Simulation summary

crystal & symmetry & theory & result \\
\hline
magnesium nickel oxide (MgNi$_2$O$_4$) & P2/m & r2SCAN+U & computed smallest valence-to-conduction band separation at the same k-point 1.15 eV \\
Cs$_2$RbKHf$_2$Mo$_2$N$_8$ & P2$_1$ & hybrid DFT (HSE06) & computed smallest valence-to-conduction band separation at the same k-point 2.87 eV; volumetric mass density 5.36 g/cc \\